Relaxed structures from a DFT study of Bi on Si's site at the perfect 60° dislocation in Si (Fd-3m)

They can include metastable forms and reference structures, such as a clean host or a free molecule. Learned potentials proposed many of the starting structures, and made any amorphous part.

The defect in the dipole's cell (BiSi575, charge -1), relaxed in r2SCAN:
576
Lattice="18.2425 -18.9558 -1.0481 21.6862 18.9558 0.6063 0 0 15.3992" pbc="T T T"
Si 23.818 -0.395 -0.185
Si 25.947 0.477 -0.178
Si 17.618 -2.762 -0.062
Si 19.844 -16.194 0.011
Si 22.12 -15.391 0.023
Si 15.468 -3.599 0.006
Si 22.083 -3.559 -0.029
Si 24.284 -2.736 -0.001
Si 15.509 -15.435 0.067
Si 15.653 -13.084 0.135
Si 22.285 -13.026 0.072
Si 24.555 -12.265 0.113
Si 17.857 -12.248 0.089
Si 17.895 -9.89 0.106
Si 24.598 -9.873 0.11
Si 20.104 -9.083 0.082
Si 13.496 -6.834 0.144
Si 20.046 -6.721 0.05
Si 26.842 -6.654 0.126
Si 15.637 -5.951 0.086
Si 22.256 -5.923 0.05
Si 11.286 -3.18 0.141
Si 13.543 -9.152 0.174
Si 26.851 -9.079 0.17
Si 29.092 -5.765 0.192
Si 29.104 -3.308 0.176
Si 11.343 -9.882 0.342
Si 10.88 -0.932 0.329
Si 31.554 -2.628 0.359
Si 9.12 -6.141 0.482
Si 38.814 -0.425 0.517
Si 32.258 -0.322 0.454
Si 34.533 0.396 0.52
Si 6.903 -6.779 0.604
Si 9.13 -3.855 0.587
Si 34.977 2.73 0.73
Si 4.972 -2.738 0.756
Si 30.809 3.844 0.896
Si 33.036 6.767 0.88
Si 5.422 -0.404 0.969
Si 7.696 0.314 1.037
Si 1.15 0.425 0.975
Si 30.818 6.13 1.001
Si 29.064 0.913 1.146
Si 8.398 2.619 1.134
Si 28.594 9.871 1.14
Si 28.652 3.162 1.334
Si 10.837 3.284 1.343
Si 10.841 5.735 1.3
Si 26.44 6.822 1.335
Si 13.092 9.034 1.329
Si 26.394 9.141 1.307
Si 24.289 13.075 1.349
Si 17.674 5.908 1.433
Si 24.293 5.949 1.396
Si 13.093 6.615 1.367
Si 19.884 6.708 1.431
Si 19.832 9.07 1.402
Si 15.341 9.849 1.379
Si 22.04 9.883 1.376
Si 15.392 12.242 1.381
Si 22.084 12.241 1.396
Si 17.66 13.013 1.417
Si 24.44 15.427 1.419
Si 15.618 2.721 1.495
Si 22.308 2.752 1.54
Si 17.825 3.543 1.513
Si 24.454 3.6 1.477
Si 17.859 15.378 1.485
Si 20.126 16.194 1.485
Si 13.966 -0.46 1.673
Si 20.533 -0.41 1.725
Si 16.105 0.385 1.661
Si 22.71 0.41 1.732
Si 27.192 -0.282 1.751
Si 18.779 -15.393 1.947
Si 18.743 -3.568 1.881
Si 25.541 -3.496 1.941
Si 14.364 -2.81 1.924
Si 20.924 -2.758 1.872
Si 16.549 -16.24 1.971
Si 18.945 -13.035 2.003
Si 21.18 -12.23 1.997
Si 21.226 -9.865 2.006
Si 16.798 -9.098 2.036
Si 23.462 -9.075 2.024
Si 16.734 -6.745 2.011
Si 23.42 -6.697 1.986
Si 18.918 -5.927 1.967
Si 25.654 -5.881 2.025
Si 12.352 -3.909 2.045
Si 27.783 -2.602 2.016
Si 14.589 -12.266 2.068
Si 14.615 -9.928 2.095
Si 27.976 -9.927 2.114
Si 30.23 -6.627 2.141
Si 12.43 -6.191 2.122
Si 32.515 -5.887 2.247
Si 10.237 -9.163 2.306
Si 32.646 -3.503 2.29
Si 31.186 0.709 2.27
Si 10.223 -6.863 2.367
Si 34.99 -2.763 2.352
Si 35.525 -0.438 2.441
Si 8.112 -2.948 2.548
Si 37.785 0.382 2.458
Si 5.855 -5.956 2.552
Si 5.924 -3.628 2.648
Si 33.978 3.608 2.672
Si 10.835 -0.899 2.775
Si 31.77 2.935 2.76
Si 34.069 5.94 2.775
Si 2.189 -0.391 2.9
Si 4.47 0.417 2.938
Si 8.557 -0.665 2.957
Si 4.961 2.749 2.995
Si 29.722 6.83 2.976
Si 29.696 9.133 3.036
Si 7.301 3.47 3.061
Si 7.424 5.859 3.094
Si 27.555 6.051 3.24
Si 9.71 6.597 3.199
Si 11.961 9.894 3.224
Si 25.304 9.941 3.226
Si 12.145 2.62 3.323
Si 14.285 5.865 3.311
Si 16.517 6.684 3.347
Si 23.185 6.74 3.316
Si 16.48 9.063 3.313
Si 23.13 9.092 3.294
Si 18.716 9.854 3.328
Si 18.766 12.22 3.339
Si 25.333 12.268 3.26
Si 21.002 13.031 3.333
Si 25.562 2.808 3.412
Si 14.393 3.484 3.386
Si 21.17 3.56 3.444
Si 27.654 3.724 3.366
Si 21.004 5.918 3.362
Si 21.187 15.389 3.398
Si 23.423 16.229 3.376
Si 12.681 0.301 3.501
Si 18.988 2.748 3.46
Si 17.213 -0.425 3.627
Si 19.375 0.402 3.619
Si 23.928 -0.385 3.677
Si 26.095 0.498 3.677
Si 15.473 -3.604 3.85
Si 22.102 -3.551 3.811
Si 17.618 -2.768 3.792
Si 24.318 -2.734 3.832
Si 19.841 -16.193 3.861
Si 15.492 -15.433 3.902
Si 22.115 -15.385 3.872
Si 22.283 -13.022 3.921
Si 17.855 -12.249 3.936
Si 20.106 -9.081 3.929
Si 20.049 -6.717 3.896
Si 15.635 -5.958 3.941
Si 22.261 -5.918 3.895
Si 11.21 -3 3.856
Si 15.647 -13.079 3.973
Si 24.552 -12.261 3.959
Si 17.895 -9.889 3.954
Si 24.597 -9.87 3.956
Si 26.851 -9.075 4.017
Si 13.507 -6.875 4.049
Si 26.841 -6.652 3.971
Si 29.088 -5.766 4.034
Si 29.087 -3.314 3.975
Si 13.545 -9.186 4.054
Si 11.339 -9.908 4.197
Si 31.513 -2.639 4.194
Si 32.082 -0.306 4.21
Si 9.129 -6.095 4.319
Si 34.426 0.406 4.326
Si 6.913 -6.751 4.446
Si 9.123 -3.796 4.413
Si 38.816 -0.434 4.369
Si 5.003 -2.738 4.622
Si 34.95 2.729 4.562
Si 33.025 6.739 4.737
Si 1.133 0.428 4.818
Si 30.817 3.782 4.769
Si 5.527 -0.414 4.859
Si 30.809 6.082 4.862
Si 7.871 0.294 4.975
Si 8.433 2.628 4.994
Si 28.598 9.895 4.985
Si 26.428 6.861 5.13
Si 26.391 9.172 5.127
Si 10.853 3.295 5.2
Si 10.847 5.745 5.151
Si 24.293 5.958 5.233
Si 13.095 6.63 5.212
Si 13.087 9.054 5.168
Si 15.339 9.854 5.228
Si 22.042 9.882 5.229
Si 15.387 12.245 5.228
Si 22.087 12.241 5.249
Si 24.296 13.071 5.211
Si 15.609 2.717 5.343
Si 28.728 2.985 5.321
Si 24.441 3.607 5.314
Si 17.671 5.904 5.285
Si 19.884 6.704 5.284
Si 19.833 9.069 5.254
Si 17.657 13.011 5.265
Si 17.832 15.374 5.317
Si 24.463 15.426 5.283
Si 20.106 16.186 5.326
Si 22.299 2.758 5.379
Si 17.822 3.537 5.365
Si 13.835 -0.506 5.496
Si 16.003 0.371 5.496
Si 22.705 0.415 5.539
Si 20.542 -0.41 5.551
Si 18.744 -3.572 5.726
Si 20.922 -2.758 5.706
Si 27.251 -0.307 5.67
Si 16.532 -16.235 5.813
Si 18.77 -15.396 5.794
Si 21.177 -12.234 5.848
Si 23.415 -6.702 5.834
Si 18.925 -5.929 5.816
Si 12.281 -3.74 5.81
Si 25.533 -3.507 5.788
Si 14.367 -2.814 5.763
Si 27.781 -2.633 5.831
Si 18.94 -13.038 5.852
Si 14.607 -12.28 5.923
Si 21.222 -9.868 5.856
Si 16.804 -9.097 5.886
Si 23.459 -9.081 5.873
Si 16.743 -6.743 5.861
Si 12.381 -6.065 5.938
Si 25.649 -5.888 5.872
Si 14.633 -9.954 5.955
Si 27.977 -9.92 5.961
Si 30.229 -6.619 5.987
Si 10.24 -9.145 6.146
Si 32.514 -5.875 6.095
Si 32.643 -3.486 6.13
Si 10.215 -6.842 6.206
Si 34.987 -2.758 6.194
Si 35.482 -0.425 6.248
Si 31.386 0.652 6.225
Si 37.763 0.386 6.287
Si 5.872 -5.952 6.408
Si 8.174 -2.948 6.423
Si 29.105 0.883 6.401
Si 5.968 -3.62 6.514
Si 34.022 3.615 6.535
Si 31.832 2.935 6.633
Si 34.085 5.944 6.63
Si 2.17 -0.388 6.727
Si 4.431 0.428 6.746
Si 4.961 2.755 6.836
Si 29.714 6.851 6.815
Si 8.758 -0.723 6.916
Si 7.302 3.485 6.901
Si 7.424 5.869 6.939
Si 29.7 9.151 6.876
Si 9.709 6.604 7.047
Si 27.583 3.894 7.13
Si 27.508 6.177 7.058
Si 23.137 9.089 7.145
Si 11.962 9.901 7.073
Si 25.322 9.916 7.086
Si 25.351 12.254 7.116
Si 12.147 2.589 7.181
Si 25.551 2.827 7.237
Si 14.389 3.474 7.236
Si 14.282 5.857 7.156
Si 21.014 5.916 7.212
Si 16.513 6.68 7.196
Si 23.197 6.737 7.168
Si 16.477 9.06 7.16
Si 18.712 9.852 7.176
Si 18.762 12.218 7.187
Si 20.997 13.028 7.182
Si 21.179 15.386 7.235
Si 23.407 16.233 7.212
Si 18.994 2.747 7.31
Si 21.178 3.557 7.297
Si 17.214 -0.421 7.444
Si 12.744 0.274 7.426
Si 19.39 0.4 7.449
Si 23.81 -0.393 7.506
Si 25.935 0.487 7.466
Si 22.073 -3.56 7.65
Si 17.618 -2.762 7.636
Si 19.844 -16.194 7.708
Si 22.12 -15.391 7.721
Si 20.045 -6.722 7.748
Si 22.255 -5.924 7.745
Si 15.469 -3.599 7.705
Si 24.271 -2.736 7.653
Si 15.508 -15.435 7.767
Si 15.652 -13.084 7.834
Si 22.285 -13.026 7.77
Si 24.554 -12.265 7.811
Si 17.856 -12.249 7.788
Si 17.894 -9.891 7.805
Si 24.597 -9.873 7.808
Si 20.104 -9.084 7.78
Si 13.496 -6.834 7.844
Si 26.84 -6.654 7.816
Si 15.637 -5.951 7.785
Si 29.095 -3.303 7.793
Si 11.287 -3.18 7.843
Si 13.543 -9.152 7.874
Si 26.851 -9.079 7.867
Si 29.088 -5.762 7.886
Si 11.343 -9.882 8.041
Si 10.881 -0.932 8.03
Si 31.547 -2.626 8.057
Si 32.253 -0.32 8.148
Si 9.12 -6.141 8.182
Si 38.815 -0.424 8.208
Si 34.53 0.396 8.218
Si 6.903 -6.779 8.304
Si 9.131 -3.854 8.289
Si 34.975 2.73 8.429
Si 4.973 -2.738 8.455
Si 30.81 3.844 8.592
Si 33.036 6.767 8.578
Si 5.423 -0.404 8.668
Si 7.697 0.314 8.736
Si 1.15 0.425 8.671
Si 30.819 6.13 8.7
Si 29.058 0.917 8.847
Si 8.399 2.619 8.833
Si 28.594 9.87 8.84
Si 28.653 3.166 9.035
Si 10.837 3.285 9.041
Si 10.841 5.736 8.995
Si 26.44 6.821 9.035
Si 13.091 9.036 9.006
Si 26.394 9.14 9.008
Si 24.289 13.074 9.048
Si 17.675 5.907 9.132
Si 24.295 5.945 9.094
Si 13.093 6.616 9.055
Si 19.885 6.707 9.13
Si 19.832 9.069 9.1
Si 15.339 9.852 9.075
Si 22.041 9.881 9.076
Si 15.388 12.245 9.072
Si 22.084 12.24 9.095
Si 17.658 13.015 9.113
Si 24.44 15.426 9.118
Si 15.619 2.72 9.194
Si 22.308 2.754 9.238
Si 17.827 3.543 9.213
Si 24.456 3.594 9.171
Si 17.853 15.38 9.152
Si 20.123 16.195 9.17
Si 13.968 -0.461 9.373
Si 20.532 -0.41 9.422
Si 27.138 -0.214 9.41
Si 16.108 0.384 9.361
Si 22.707 0.412 9.426
Si 27.617 -2.524 9.472
Si 18.783 -15.392 9.645
Si 18.747 -3.568 9.578
Si 25.463 -3.509 9.607
Si 14.367 -2.811 9.625
Si 20.929 -2.757 9.564
Si 16.555 -16.238 9.668
Si 18.947 -13.034 9.701
Si 21.18 -12.232 9.696
Si 21.223 -9.866 9.705
Si 16.8 -9.098 9.736
Si 23.459 -9.081 9.722
Si 16.735 -6.745 9.711
Si 23.413 -6.702 9.684
Si 18.919 -5.927 9.666
Si 25.647 -5.893 9.714
Si 12.354 -3.909 9.746
Si 14.591 -12.265 9.767
Si 14.616 -9.928 9.795
Si 27.973 -9.935 9.809
Si 30.245 -6.671 9.81
Si 12.43 -6.191 9.822
Si 32.713 -3.512 9.945
Si 10.237 -9.164 10.005
Si 32.522 -5.895 9.95
Si 35.033 -2.765 10.038
Si 31.189 0.709 9.968
Si 10.223 -6.863 10.066
Si 35.541 -0.435 10.132
Si 8.111 -2.947 10.248
Si 37.796 0.384 10.153
Si 5.854 -5.956 10.252
Si 5.922 -3.628 10.349
Si 33.98 3.609 10.372
Si 10.835 -0.899 10.475
Si 31.769 2.939 10.459
Si 34.069 5.941 10.474
Si 2.188 -0.391 10.598
Si 4.468 0.416 10.637
Si 8.557 -0.665 10.657
Si 4.96 2.748 10.694
Si 29.722 6.829 10.676
Si 29.697 9.133 10.736
Si 7.3 3.467 10.759
Si 7.422 5.855 10.792
Si 27.554 6.051 10.941
Si 9.708 6.591 10.896
Si 11.969 9.865 10.911
Si 25.304 9.941 10.926
Si 12.145 2.62 11.022
Si 14.284 5.867 11.005
Si 16.517 6.683 11.044
Si 23.188 6.735 11.017
Si 16.479 9.062 11.008
Si 23.131 9.088 10.994
Si 18.715 9.854 11.025
Si 18.767 12.22 11.034
Si 25.333 12.269 10.96
Si 21.002 13.031 11.03
Si 25.559 2.811 11.114
Si 14.392 3.486 11.083
Si 21.172 3.56 11.144
Si 27.654 3.724 11.067
Si 21.005 5.918 11.062
Si 21.182 15.39 11.088
Si 23.418 16.23 11.071
Si 12.682 0.301 11.2
Si 18.99 2.747 11.16
Si 17.216 -0.425 11.328
Si 19.379 0.401 11.32
Si 23.912 -0.381 11.377
Si 26.075 0.501 11.381
Si 22.096 -3.552 11.513
Si 17.625 -2.768 11.493
Si 24.306 -2.729 11.533
Si 19.842 -16.195 11.56
Si 15.513 -15.416 11.601
Si 22.113 -15.389 11.571
Si 22.278 -13.03 11.62
Si 17.862 -12.242 11.635
Si 20.108 -9.079 11.629
Si 20.049 -6.716 11.596
Si 15.637 -5.958 11.641
Si 22.262 -5.918 11.596
Si 15.479 -3.604 11.55
Bi 29.149 -3.272 11.629
Si 11.21 -3 11.556
Si 15.656 -13.067 11.672
Si 24.544 -12.276 11.659
Si 17.898 -9.885 11.654
Si 24.581 -9.892 11.656
Si 26.833 -9.114 11.716
Si 13.509 -6.875 11.749
Si 26.798 -6.703 11.673
Si 29.08 -6.013 11.746
Si 13.547 -9.185 11.753
Si 11.34 -9.907 11.897
Si 31.856 -2.55 11.919
Si 32.169 -0.222 11.914
Si 9.129 -6.095 12.019
Si 34.489 0.449 12.028
Si 6.913 -6.752 12.145
Si 9.123 -3.796 12.113
Si 38.82 -0.435 12.067
Si 4.997 -2.739 12.322
Si 34.978 2.76 12.264
Si 33.026 6.739 12.437
Si 1.134 0.429 12.517
Si 30.816 3.783 12.47
Si 5.524 -0.415 12.559
Si 30.81 6.083 12.562
Si 7.867 0.293 12.674
Si 8.431 2.627 12.694
Si 28.597 9.895 12.684
Si 26.427 6.861 12.831
Si 26.391 9.172 12.827
Si 10.851 3.292 12.9
Si 10.846 5.742 12.851
Si 24.295 5.953 12.937
Si 13.096 6.623 12.911
Si 13.092 9.044 12.867
Si 15.343 9.846 12.927
Si 22.041 9.882 12.927
Si 15.397 12.235 12.926
Si 22.085 12.242 12.948
Si 24.294 13.071 12.91
Si 15.608 2.72 13.042
Si 28.728 2.985 13.022
Si 24.445 3.6 13.026
Si 17.671 5.904 12.984
Si 19.883 6.705 12.984
Si 19.831 9.069 12.953
Si 17.664 13.006 12.964
Si 17.849 15.366 13.016
Si 24.456 15.427 12.982
Si 20.114 16.185 13.024
Si 22.3 2.758 13.082
Si 17.823 3.537 13.064
Si 13.836 -0.505 13.196
Si 16.003 0.373 13.196
Si 22.707 0.415 13.249
Si 20.544 -0.411 13.255
Si 18.752 -3.571 13.431
Si 20.932 -2.758 13.418
Si 27.228 -0.273 13.395
Si 16.538 -16.234 13.514
Si 18.773 -15.396 13.495
Si 21.177 -12.235 13.549
Si 23.41 -6.706 13.537
Si 18.927 -5.928 13.517
Si 12.282 -3.74 13.509
Si 25.487 -3.518 13.509
Si 14.369 -2.814 13.462
Si 18.941 -13.038 13.553
Si 14.609 -12.278 13.623
Si 21.221 -9.869 13.557
Si 16.805 -9.095 13.587
Si 23.457 -9.085 13.574
Si 16.744 -6.741 13.562
Si 12.382 -6.065 13.638
Si 25.645 -5.899 13.582
Si 14.634 -9.952 13.655
Si 27.975 -9.929 13.665
Si 30.249 -6.67 13.724
Si 27.667 -2.576 13.727
Si 10.24 -9.146 13.845
Si 32.529 -5.888 13.794
Si 10.215 -6.842 13.905
Si 32.731 -3.502 13.888
Si 35.041 -2.764 13.911
Si 31.398 0.658 13.935
Si 35.5 -0.422 13.956
Si 37.775 0.387 13.99
Si 5.871 -5.951 14.108
Si 8.171 -2.948 14.122
Si 29.112 0.883 14.097
Si 5.965 -3.62 14.212
Si 34.026 3.62 14.237
Si 31.833 2.942 14.336
Si 34.087 5.947 14.331
Si 2.167 -0.387 14.428
Si 4.429 0.428 14.447
Si 4.96 2.754 14.536
Si 29.714 6.85 14.515
Si 8.757 -0.723 14.615
Si 7.301 3.483 14.601
Si 7.422 5.866 14.64
Si 29.7 9.151 14.576
Si 9.709 6.597 14.749
Si 27.581 3.894 14.832
Si 27.507 6.177 14.757
Si 23.136 9.09 14.845
Si 11.972 9.868 14.786
Si 25.321 9.917 14.786
Si 25.35 12.255 14.815
Si 12.146 2.589 14.88
Si 14.387 3.475 14.937
Si 14.28 5.859 14.86
Si 21.013 5.916 14.913
Si 16.513 6.679 14.896
Si 23.196 6.738 14.868
Si 16.477 9.057 14.862
Si 18.712 9.851 14.877
Si 18.764 12.217 14.889
Si 20.997 13.029 14.882
Si 21.174 15.387 14.94
Si 23.403 16.235 14.915
Si 18.993 2.747 15.01
Si 25.554 2.82 14.957
Si 21.178 3.557 14.998
Si 17.214 -0.42 15.144
Si 12.743 0.274 15.125
Si 19.39 0.4 15.152
